[PBE] Fe3Ni2(010) surface (space group Fmmm, orthorhombic), d_slab = 7.6 Å: density of states within about 0.2 eV of the Fermi level = 1.014 states/eV per atom, spin polarisation near the Fermi level = -59.56 %, largest spin moment on one atom = 2.852 μB